DFT results

amorphous Ga-Zn oxide (Ga:Zn = 1:5), Zn atom (bonded to 4 O; 2.63 Å from the defect) at interstitial H (charge -1; as a hydroxyl; nearest metals Ga at 2.2 Å, Ga at 2.5 Å, Zn at 2.6 Å, Zn at 2.6 Å and Zn at 2.9 Å) / r2SCAN meta-GGA (remark: not checked against measurements; a learned potential made the glass; it may ionize in a larger cell; metals trap two of the electrons, and in HSE06 such forms are almost never as stable as charge +1; without the cell's charged background, about 0.2 eV higher per unit of positive charge; with the core hole its sign may differ) / initial-state Zn 1s binding-energy shift (relative to its element's mean in the defect-free film) -0.27 eV / initial-state Zn 1s binding-energy shift (relative to the same atom without the defect) 0.26 eV